DFT-PBEsol predicts that Ca2Br3F [Pn-3m, No. 224] has a mean electron mass of 0.61 m_e.
DFT-PBEsol predicts that LaBiO4 [I4_1/a, No. 88] has a mean electron mass of 0.41 m_e.
DFT-PBEsol gives Pb2Sb2O4BrCl [Amm2, No. 38] a mean electron mass of 0.30 m_e.
DFT-PBEsol gives NaLi3Cl3Br [Pm-3m, No. 221] a mean electron mass of 0.41 m_e.
DFT-PBEsol predicts that CaSiPAs [I2_12_12_1, No. 24] (remark: doubtful) has a mean electron mass of 0.48 m_e.
r²SCAN-L predicts that Ca2MgVO4 [Cmmm] (remark: not the ground state) has a mean electron mass of 0.36 m_e.
DFT-PBEsol predicts that BaAlGaTe4 [P-42m] has a mean electron mass of 0.24 m_e.
PBEsol+D3(BJ) predicts that ZnGa2STe2Se [P1, No. 1] has a mean electron mass of 0.20 m_e.
DFT-PBEsol gives NaLiTe [P4/nmm, No. 129] (remark: doubtful) a mean electron mass of 0.20 m_e.
MVS gives NaAg4Cl5 [I4/mmm, No. 139] a mean electron mass of 0.34 m_e.
GFN1-xTB (tight binding) gives TiSi4C5 [I-4m2, No. 119] (remark: doubtful) a mean electron mass of 5.24 m_e.
DFT (r2SCAN) predicts that Rb2PdTeSe [Imm2, No. 44] has a mean electron mass of 0.54 m_e.
TM gives KLiMgS2 [I-4m2, No. 119] a mean electron mass of 0.31 m_e.
HSE06+D3(BJ) predicts that Bi3SbTe4Br4 [Cm, No. 8] has a mean electron mass of 0.42 m_e.
hybrid DFT (HSE06) gives SrCa3N2F2 [R-3m, No. 166] a mean electron mass of 0.41 m_e.
TASK predicts that SrGeSSe [P4/mmm, No. 123] has a mean electron mass of 0.19 m_e.